Task: estimate the r2SCAN+rVV10 result for a t-Hf0.5Zr0.5O2 (112) slab in vacuum (P42/nmc, 8 cation layers) (Miller indices referred to a 3.6 × 3.6 × 5.2 Å cell, alternating Hf and Zr planes, 1 O adsorbed as peroxide per 37 Å² cell on each surface) (remark: not checked against measurements; the k-mesh can miss a band edge).
Answer: ionisation energy (mean of both faces) 6.81 eV, electron affinity (mean of both faces) 2.83 eV and theoretical band gap (counting any surface states) 3.98 eV

Task: estimate the one-shot HSE06 on r2SCAN+rVV10 orbitals and geometries result for a substrate-free ultrathin HfO2 film (polar orthorhombic Pmn21 parent phase, (101) orientation, 8 cation layers) (indexed using lattice constants 3.4 × 5.1 × 3.8 Å, uncoated, each face named for its polarity prior to relaxation) (remark: not checked against measurements; the film left that phase as it relaxed, and what it became depends on the search; the k-mesh can miss a band edge).
Answer: ionisation energy (polarization's positive face) 8.32 eV, ionisation energy (polarization's negative face) 8.22 eV, electron affinity (polarization's positive face) 2.83 eV, electron affinity (polarization's negative face) 2.74 eV and theoretical band gap (counting any surface states) 5.48 eV